Compound, System, Theory, Remark, ⁷¹Ga QCC (C_Q) [MHz], Quadrupolar asymmetry parameter η_Q
a-InGaZnO4 model prepared by cooling at 270 K/ps, "Ga atom (bonded to 4 O at 1.77 to 1.92 Å), melt-quench model no. 5, without defects", r²SCAN, such values missed their lab check; a learned potential made the glass, 28.2, 0.55